Calculated properties

r²SCAN + a wind-force scattering model predicts that the jump of one host Mo atom into a neighboring Mo vacancy in Mo5Si3 [I4/mcm] (2.45 Å jump with fractional vector 0, 0, -0.5, from the 4b Mo site to an equivalent one) (remark: this method missed its lab check; its sign is often wrong in transition metals) has an electromigration wind-force coefficient K, Z*<sub>wind</sub> × ρ, with j parallel to the jump vector (negative = force in the direction of electron flow) of -216 μΩ-cm.

LAK + a wind-force scattering model gives the hop of a host Zr atom into an adjacent Zr vacancy in zirconium trialuminide [Pm-3m] (d = 4.09 Å, Δ(x, y, z) = (1, 0, 0) in fractional coordinates) (remark: the same calculation in r2SCAN missed its lab check; may depend on the cell's size; another atom leaves its site on the way; its sign is often wrong in transition metals) an electromigration wind-force coefficient K, Z*<sub>wind</sub> × ρ, with j parallel to the jump vector (negative = force in the direction of electron flow) of -424 μΩ-cm.

r²SCAN + a wind-force scattering model gives the exchange of a solute Hf atom with a neighboring Mo vacancy in molybdenum [Im-3m] (d = 2.73 Å, Δ(x, y, z) = (0.5, 0.5, 0.5) in fractional coordinates) (remark: this method missed its lab check; its sign is often wrong in transition metals) an electromigration wind-force coefficient K, Z*<sub>wind</sub> × ρ, with j parallel to the jump vector (negative = force in the direction of electron flow) of 70 μΩ-cm.

r²SCAN + a wind-force scattering model gives the exchange of a solute Mo atom with a neighboring Ta vacancy in elemental tantalum [Im-3m] (d = 2.86 Å, Δ(x, y, z) = (0.5, 0.5, 0.5) in fractional coordinates) (remark: this method missed its lab check; its sign is often wrong in transition metals) an electromigration wind-force coefficient K, Z*<sub>wind</sub> × ρ, with j parallel to the jump vector (negative = force in the direction of electron flow) of 128 μΩ-cm.